laurionite-type Pb(OH)Br: calculated and measured properties

Density. Calculations give 6.75 g/cm³ with r2SCAN+rVV10 and 6.55 g/cm³ with r2SCAN. Measurements give 6.721 g/cm³ (rhombic (laurionite-type, bromolaurionite), single crystal, 292 K, printed as specific gravity).